First-principles data

[r2SCAN+SOC] aluminum orthophosphate (#82), p-type transport (remark: The holes are so heavy that they may hop rather than move in bands, which the calculation assumes): Seebeck coefficient at 300 K (doping 1e+18 per cm³) = 770 μV/K, Seebeck coefficient at 300 K (doping 1e+19 per cm³) = 572 μV/K, Seebeck coefficient at 300 K (doping 1e+20 per cm³) = 375 μV/K, Seebeck coefficient at 300 K (doping 1e+21 per cm³) = 192 μV/K
[HSE06+SOC] HfBe5 (#191), electrons as charge carriers: Seebeck coefficient at 300 K (doping 1e+18 per cm³) = 10 μV/K, Seebeck coefficient at 300 K (doping 1e+19 per cm³) = 10 μV/K, Seebeck coefficient at 300 K (doping 1e+20 per cm³) = 9 μV/K, Seebeck coefficient at 300 K (doping 1e+21 per cm³) = 9 μV/K
[r2SCAN+SOC] IrPTe (#198), p-type transport (remark: The undoped crystal's own electrons and holes change the coefficient by 10 μV/K or more up to 10¹⁸ per cm³ at 900 K, and the second set's often at heavier doping and lower temperature too. Those values hang on the gap, and on giving electrons and holes the same relaxation time. r2SCAN usually makes a gap too narrow. HSE06 gives these bands a gap of 1.45 eV): Seebeck coefficient at 300 K (doping 1e+18 per cm³) = 528 μV/K, Seebeck coefficient at 300 K (doping 1e+19 per cm³) = 332 μV/K, Seebeck coefficient at 300 K (doping 1e+20 per cm³) = 155 μV/K, Seebeck coefficient at 300 K (doping 1e+21 per cm³) = 50 μV/K
[r2SCAN+SOC] Ba3Sb2O6 (#2), p-type transport (remark: The holes are so heavy that they may hop rather than move in bands, which the calculation assumes): Seebeck coefficient at 300 K (doping 1e+18 per cm³) = 672 μV/K, Seebeck coefficient at 300 K (doping 1e+19 per cm³) = 473 μV/K, Seebeck coefficient at 300 K (doping 1e+20 per cm³) = 275 μV/K, Seebeck coefficient at 300 K (doping 1e+21 per cm³) = 66 μV/K